r2SCAN meta-GGA predicts that HfTaN3 in Pnma has a formation energy of -1.47 eV per atom.
r2SCAN meta-GGA gives LaAuPb3 in I4mm, no. 107 a formation energy of -0.28 eV per atom.
r2SCAN+U+rVV10 predicts that Tl2Ti5O11 in P21/m, no. 11 has a formation energy of -2.85 eV per atom.
r2SCAN+rVV10 predicts that Sb7Te in R-3m has a formation energy of 0.03 eV per atom.
r2SCAN meta-GGA predicts that neodymium dioxycarbonate in Cmcm, no. 63 has a formation energy of -2.97 eV per atom.
r2SCAN meta-GGA predicts that Zr2Si2AsTe in P4mm, no. 99 has a formation energy of -0.84 eV per atom.
r2SCAN meta-GGA predicts that Pd3Sn2S2 in R-3m, no. 166 has a formation energy of -0.43 eV per atom.
HSE06 hybrid DFT gives Mg4InSbTe4 in Imm2, no. 44 a formation energy of -0.83 eV per atom.
Experimentally, MgF2 (P42/mnm) has a formation enthalpy of -1124.2 kJ/mol (298 K). r2SCAN meta-GGA predicts that magnesium fluoride in P-31m, no. 162 has a formation energy of -3.79 eV per atom.
r2SCAN+U gives NbW2O8 in P212121 a formation energy of -2.41 eV per atom.
DFT-LDA predicts that V4Pd2C3 in C2/m, no. 12 has a formation energy of -0.52 eV per atom.
r2SCAN+rVV10 gives KNa5As2 in Immm, no. 71 a formation energy of -0.47 eV per atom.
r2SCAN meta-GGA predicts that Sc13N15 in I4mm has a formation energy of -1.97 eV per atom.
r2SCAN meta-GGA predicts that Pb3CdRu4O14 in C2, no. 5 has a formation energy of -1.20 eV per atom.
r2SCAN+rVV10 predicts that BaAg in Cmcm, no. 63 has a formation energy of -0.23 eV per atom.
r2SCAN meta-GGA predicts that InMo2O4 in P-1, no. 2 has a formation energy of -1.74 eV per atom.